DFT results

| formula | symmetry | method | volumetric mass density [g/cm3] | energy relative to competing phases [meV per atom] | cohesive energy [eV per atom] | electronic density of states at the Fermi level N(E_F) [per eV per atom] |
|---|---|---|---|---|---|---|
| Ca2Zn7Ga | No. 38 | r²SCAN | 5.43 | 26 | 2.02 | 0.38 |
| Bi4As3S | No. 6 | r2SCAN+rVV10 | 8.40 | 72 | 2.85 | 0.43 |